Computed values

We ran r²SCAN on ScZrGe [Pnma] and found that its ρ_calc is 5.75 g/cm^3, its signed distance to the hull of all other phases (positive above) is 55 meV per atom, its cohesive energy of the solid is 5.29 eV atom⁻¹ and its density of states at the Fermi level is 0.67 per eV per atom.
We ran GGA-PBEsol on trigonal MgTa2Ni9 [P-3m1] and found that its ρ_calc is 10.76 g/cm^3 and its density of states at the Fermi level is 0.14 per eV per atom.
When orthorhombic U2NiSi3 [Fmmm] is calculated with r²SCAN, the ρ_calc is 9.15 g/cm^3, the signed distance to the hull of all other phases (positive above) is 14 meV per atom, the cohesive energy of the solid is 5.50 eV atom⁻¹ and the density of states at the Fermi level is 0.74 per eV per atom.
We ran GGA-PBE on orthorhombic K3BP2 [Immm] and found that its ρ_calc is 1.73 g/cm^3, its signed distance to the hull of all other phases (positive above) is 11 meV per atom and its cohesive energy of the solid is 3.04 eV atom⁻¹. Experimentally, K3BP2 (monoclinic) has a density of 1.802 g/cm³ (single crystal, X-ray density).
We ran GGA-PBE on Fe10Zn3Al3C2 [Pmm2] and found that its ρ_calc is 6.98 g/cm^3, its signed distance to the hull of all other phases (positive above) is 32 meV per atom, its cohesive energy of the solid is 4.47 eV atom⁻¹ and its density of states at the Fermi level is 0.79 per eV per atom.
When tetragonal Cu4TiS4 [I-42m] is calculated with r²SCAN, the ρ_calc is 4.63 g/cm^3, the signed distance to the hull of all other phases (positive above) is -52 meV per atom and the cohesive energy of the solid is 4.29 eV atom⁻¹.
We ran r²SCAN on rhombohedral NaAgI2 [R-3m] and found that its ρ_calc is 3.81 g/cm^3, its signed distance to the hull of all other phases (positive above) is 115 meV per atom and its cohesive energy of the solid is 2.40 eV atom⁻¹.
We ran r²SCAN+rVV10 on triclinic CrSiF6 [P-1] and found that its ρ_calc is 3.58 g/cm^3, its signed distance to the hull of all other phases (positive above) is -2 meV per atom and its cohesive energy of the solid is 4.91 eV atom⁻¹.